DFT results

Q: What does GGA-PBE give for Pb2HfTiO6 (space group P4/mmm)?
A: The formation energy per atom is -2.35 eV atom⁻¹.

Task: estimate the PBE+D3(BJ) result for Mo2S3Te5W2 (space group Pm).
Answer: formation energy per atom -0.43 eV atom⁻¹

Task: estimate the GGA-PBE result for GeNi4Si3Ti4 (space group Pm) (remark: doubtful: it includes the strain energy of another functional's geometry).
Answer: formation energy per atom -0.79 eV atom⁻¹

Q: What does LDA give for GaInSe2 (space group P-6m2)?
A: The formation energy per atom is -0.51 eV atom⁻¹.